formula	symmetry	case	method	result
Mn2Rh	I4/mmm	-	r²SCAN	volume 14.2 Å³ per atom
LaScS₃	Pnma	-	GGA-PBE	theoretical band gap 0.26 eV
LuAuSe₂	R3̄m	-	r2SCAN+rVV10	energy of formation -1.22 eV per atom
Tl₃VO₄ (thallium(I) orthovanadate)	R3m	-	HSE	theoretical least direct gap 3.84 eV
NaCrVF₆	R3	-	r²SCAN	volume 12.8 Å³ per atom
CsFe₂As₂	I4/mmm	double counting: following, kelvin: 600	PBEsol+DMFT at 600 K	magnetic ions' share of the states at the poorer edge of the gap by DMFT, taken as 0 if there is no gap or a wide band sets it 0.0 %
Rb₂Y₉Se₉	I4/mmm	-	r²SCAN	energy of formation -1.77 eV per atom
LaRhSi	P4/nmm	-	r2SCAN+rVV10	spin polarisation of the current, negative for the minority spin 35 %
LiSr₂F₄	R3m	-	r²SCAN	volume 17.4 Å³ per atom
double perovskite Ba₂InSbO₆	-	-	GGA-PBE	net moment 0.00 μB per atom
SrMo₂As₂	I4/mmm	-	r²SCAN	net moment 0.00 μB per atom
cubic perovskite cesium calcium fluoride	Pm3̄m	-	r²SCAN	centre of the filled Cs p states -4.29 eV
Na₂C₆O	P3̄m1	-	r2SCAN+rVV10	density 2.06 g/cm³; cohesive energy 6.03 eV/atom; states at Fermi level 0.166 per eV per atom
Ta₃W₅Ni₄	P4/mmm	-	r²SCAN	density 16.09 g/cm³; energy above competing phases 31 meV/atom; cohesive energy 7.03 eV/atom; states at Fermi level 0.44 per eV per atom
CeThN2	I41/amd	no spin	r²SCAN	energy of formation -1.72 eV per atom
CaBe2As2	P-3m1	-	r²SCAN	volume 17.7 Å³ per atom